bare RuAl(110), surface Ru atom (bonded to 6 Al and 4 Ru, and to O of the adsorbate; level with the adsorbate-free surface's top heavy atom) beside reacted Si(OEt)4 (split into C6H15O3Si (on Al and Ru) and C2H5O (on Al and Ru)), coverage 1.00 per nm² by r²SCAN on r²SCAN+rVV10 geometries (remark: other products may be lower) → Bader effective charge of ruthenium in the ground state -1.55 e, Ru Bader charge (core-hole state, incl. hole charge) -1.42 e
bare Ru(0001), surface Ru atom (bonded to H and 9 Ru, and to C of the adsorbate; 0.1 Å above the adsorbate-free surface's top heavy atom; one of 3 alike) beside reacted Ru(EtCp)2 (split into C14H16Ru (on Ru) and 2 × H (on Ru)), coverage 0.99 per nm² by r²SCAN on r²SCAN+rVV10 geometries (remark: other products may be lower) → Bader effective charge of ruthenium in the ground state 0.16 e, Ru Bader charge (core-hole state, incl. hole charge) -0.16 e, full span of initial-state Ru 3d5/2 XPS shifts within the set of like atoms (highest − lowest) 0.08 eV
one Ru atom on defective free-standing monolayer 1H-MoS$_{2}$ (a single V_S in the upper face) under 6% biaxial tension, deposited from above, final relaxed position by r²SCAN+rVV10 → q$_{Bader}$(Ru) 0.11 e, Hirshfeld magnetic moment of Ru 0.09 μB, spin moment of the whole cell (N↑ − N↓) 0 μB, shortest Ru–S distance d$_{min}$ 2.28 Å, shortest Ru–Mo distance d$_{min}$ 2.44 Å
Mo$_{2}$N (I4$_{1}$/amd, tetragonal), Ru dopant on a Mo site by r2SCAN → Ru Bader charge 0.12 e, atomic magnetic moment of ruthenium 0.0 μB, relaxation volume ΔV$_{rel}$ -0.3 Å^3, closest Ru-N contact 2.08 Å